Calculated properties

- rhombohedral Br6 Cs1 Mo1 in R-3m, #166: AM05 (remark: doubtful: it includes the strain energy of another functional's geometry) enthalpy of formation -1.14 eV/atom
- rhombohedral As2 Ge3 S3 Te3 in R3m, #160: r2SCAN+SOC DOS within ~0.4 eV of E<sub>F</sub> 0.201 states/eV per atom
- GaSe2 in P1: M08-HX computed smallest direct gap 4.014 eV
- rhombohedral Se5 Sn3 Te1 in R3, #146: rev-vdW-DF2 enthalpy of formation -0.29 eV/atom